Task: estimate the HSE06 result for ScIn2AlN4 [R-3m] ((0001) plane strained biaxially by +3.6%, remaining dimensions unchanged).
Answer: calculated smallest direct gap 2.515 eV